First-principles data

clean monoclinic HfO2(-111) surface, surface Hf atom (bonded to 6 O, and to Cl of the adsorbate; 0.9 Å below the adsorbate-free surface's top heavy atom; one of 3 alike) beside intact adsorbed Si2Cl6, coverage 0.76 per nm² | r2SCAN ΔSCF on r2SCAN+rVV10 geometries (remark: its lab check passed, but had no case like this; its calibration, in a metal, may not carry over; at best metastable, as a reacted form is lower; less sure for a transition metal in a compound) | Hf 4f7/2 core ionization energy (relative to the vacuum level of the surface with no adsorbate, calibrated using one experimental peak) 21.76 eV